DFT results

MAX-phase Ta2GaC, antimony at the gallium position, 1 out of 8 / HSE / electronic DOS in a window of about ±0.4 eV centered on the Fermi energy 0.312 states/eV per atom
Mo4Pd5Pt3 (C2) / AM05 / electronic DOS in a window of about ±0.4 eV centered on the Fermi energy 0.649 states/eV per atom
Ca2YPt9 (C2/m) / r2SCAN+D3(BJ) / electronic DOS in a window of about ±0.4 eV centered on the Fermi energy 0.584 states/eV per atom
TaWS3Te, 2D sheet / HSE / electronic DOS in a window of about ±0.4 eV centered on the Fermi energy 0.371 states/eV per atom
Mg5Sc6Al (Cmmm, #65) / HSE / electronic DOS in a window of about ±0.4 eV centered on the Fermi energy 0.703 states/eV per atom
VNi6Si (P4/mmm, #123), neutral vacancy on the vanadium sublattice, 32 atoms/cell / r²SCAN / electronic DOS in a window of about ±0.4 eV centered on the Fermi energy 0.761 states/eV per atom
GeSi12C3 (P1), neutral Si vacancy (site 9 of 12), 32-atom cell / DFT-LDA / electronic DOS in a window of about ±0.4 eV centered on the Fermi energy 0.182 states/eV per atom
Nb2WS5Se (Cm), neutral Nb vacancy, 36-atom cell / HSE06+D3(BJ) / electronic DOS in a window of about ±0.4 eV centered on the Fermi energy 0.391 states/eV per atom
V10Si6C (P-31m, #162), neutral vacancy on the vanadium sublattice (site 1 of 3), 34 atoms/cell / GGA-PBEsol / electronic DOS in a window of about ±0.4 eV centered on the Fermi energy 0.670 states/eV per atom
ScMoCr4 (F-43m), Co substituting for Cr, 25% Co / GGA-PBEsol / electronic DOS in a window of about ±0.4 eV centered on the Fermi energy 1.204 states/eV per atom
In (indium metal) (P6_3/m, #176), substitutional lead (8-fold site), 1 out of 24 / HSEsol (remark: doubtful: the cells may differ in a second way, such as a distortion that only some of them made, so their differences needn't come from the stated change) / electronic DOS in a window of about ±0.4 eV centered on the Fermi energy 0.403 states/eV per atom
Sn2Pt2S3Se5 (P3m1, #156) / rVV10 / electronic DOS in a window of about ±0.4 eV centered on the Fermi energy 0.176 states/eV per atom
SnGe2Si5 (P3m1, #156) / r²SCAN / electronic DOS in a window of about ±0.4 eV centered on the Fermi energy 0.098 states/eV per atom
Pd2Cu2Sn (C2/m), Ni substituting for Pd, 1 in 12 / r²SCAN / electronic DOS in a window of about ±0.4 eV centered on the Fermi energy 0.371 states/eV per atom
La3YSb4 (Cmmm), neutral Sb vacancy (next to 5 La and 1 Y), 32-atom cell / r²SCAN / electronic DOS in a window of about ±0.4 eV centered on the Fermi energy 0.276 states/eV per atom
Ti2AlN MAX phase, fluorine at the nitrogen position, 1 out of 8 / BEEF-vdW / electronic DOS in a window of about ±0.4 eV centered on the Fermi energy 0.484 states/eV per atom